Computed values

According to r²SCAN, YPd4Si2 (space group P42/mnm, no. 136) has a hyperbolic spectral bandwidth Δ(ħω) of 0.00 eV and an average interband ε₂ between 800 and 2500 nm of 41. According to r²SCAN+U, RbTlPuF6 (space group P-31c, no. 163) has a F-site Vzz of 3.92 ×10²¹ V/m² and an asymmetry parameter η of the F EFG tensor of 0.21. According to r²SCAN, Gd2Ni2Al (space group Immm) has a n(Gd 5d) per atom summed over filled states of 2.3, a normalized first moment of the occupied Gd 5d projected density of states about EF of -2.13 eV, a n(Gd 4f) per atom summed over filled states of 7.0, a normalized first moment of the occupied Gd 4f projected density of states about EF of -5.06 eV, a n(Ni 3d) per atom summed over filled states of 8.9 and a normalized first moment of the occupied Ni 3d projected density of states about EF of -1.95 eV. At the r²SCAN level, CaBi3O7 (space group Pnma, no. 62) shows an average QTAIM atomic volume of Ca of 12.0 Å^3, an average QTAIM atomic volume of Bi of 17.1 Å^3 and an average QTAIM atomic volume of O of 15.3 Å^3. According to r²SCAN+U, RbCo(SO4)2 (space group C2/m, no. 12) has an electron effective mass of 6.10 m_0. According to r²SCAN+rVV10, C8H20Cu3N2O14P4 (space group P-1) has an elastic constant C11 of 40.3 GPa, an elastic constant C12 of 23.0 GPa, an elastic constant C13 of 26.0 GPa, an elastic constant C22 of 119 GPa, an elastic constant C23 of 24.8 GPa and an elastic constant C33 of 49.8 GPa. At the r²SCAN level, Gd2BiAuO6 (space group P-1) shows a ΔE_hull of 35 meV per atom, an E_coh per atom of 5.33 eV per atom, a calculated density of 9.39 g cm⁻³ and a ΔHf (incl. SOC) of -2.213 eV per atom. According to r²SCAN, NdCo2Si2 (space group I4/mmm, no. 139) has a plasma energy ħω_p of 4.09 eV, a Fermi velocity vF (rms) of 4.67 ×10⁵ m/s, a ρ0λ product of 14.6 ×10⁻¹⁶ Ω m², a plasma frequency along the direction where it is lowest of 3.40 eV, a maximum Drude plasma frequency of 5.20 eV and a product of resistivity and electron mean free path along the most favourable axis of 10.1 ×10⁻¹⁶ Ω m².